DFT results

## Zr3TiNi2 (space group No. 227)
r²SCAN results
B0: 131 GPa

## Ca2Rh3In (space group R-3m)
r²SCAN results
B0: 111 GPa

## Ti3RuRh2SiP2 (space group No. 38)
r2SCAN+rVV10 results
B0: 226 GPa

## MnCoB2 (space group No. 26)
r²SCAN results
B0: 257 GPa

## ScBr3 (scandium tribromide) (space group No. 148)
r2SCAN+rVV10 results
B0: 16 GPa

## Li2AuTaTe4 (space group No. 12)
r²SCAN results
B0: 35 GPa

## CaNi8F24 (space group No. 155)
r²SCAN results
B0: 56 GPa

## Ca2Sc3N4 (space group R-3m)
GGA-PBEsol results
B0: 93 GPa

## CaMnNCl (space group No. 59)
r²SCAN results
B0: 41 GPa

## Rh2WO6 (space group No. 149)
r2SCAN+U results
B0: 236 GPa

## K2Cu3Se2Br (space group No. 166)
r2SCAN+rVV10 results
B0: 19 GPa

## GaHfMo3O8 (space group No. 186)
r2SCAN+U results
B0: 162 GPa